amorphous Si₂₈B₆P₄O₇₅ (BPSG, 3 B : 2 P : 14 Si), reaction B-O + HF → B-F + H-O of one molecule with one B-O bond, at one 1.36 Å bond picked as typical, with the attacked B bonded to 3 O, and the leaving O to 1 B and 1 Si at an angle of 127° to the bond by r2SCAN+rVV10 (remark: barely checked against measurements; the glass is a bond-switching model; probably about 0.2 eV too low, to judge by coupled cluster on molecules; the attacked bond doesn't fully break) => transition-state energy (relative to the free gas and the empty glass) 0.87 eV, activation barrier (from the molecule's lowest state beside the bond) 1.57 eV
pristine Ru(0001), reaction [C5H14NSi]* + AlCl3 → Cl* + [C5H14NSi]AlCl2* at a full inhibitor layer of (dimethylamino)trimethylsilane (bound by SiMe3(NMe2) → SiC5H14N* + ½ H2; 1.9 per nm²), 1.57 nm² cell, gas at 10 Pa by transition-state theory on optB88-vdW//r2SCAN+rVV10 (remark: not checked against measurements; from a constrained structure, not a true saddle; other bonds change too; with estimated vibrations) => log10 of the net rate per site in s⁻¹, ignoring competing reactions (150 °C) -10.6, log10 of the net rate per site in s⁻¹, ignoring competing reactions (250 °C) -6.1, log10 of the net rate per site in s⁻¹, ignoring competing reactions (350 °C) -4.1
B3-type AlN with Y at 8.33% cation-site occupancy, stress-free, one quasi-random Al44Y4N48 cell by HSE06 on r2SCAN+rVV10 geometries (remark: this method missed its lab check) => computed band gap (counting any defect levels) 4.22 eV
Si vacancy near the interface of coherently strained Si₀.₅Ge₀.₅ on a Si(001) substrate, 7.7 Å into the Si0.5Ge0.5 from interface 1, at a site bonded to 2 Ge + 2 Si by r2SCAN (remark: one site in one model; the same calculation in HSE06 missed its lab check) => effective correlation energy U (charge -1) 0.22 eV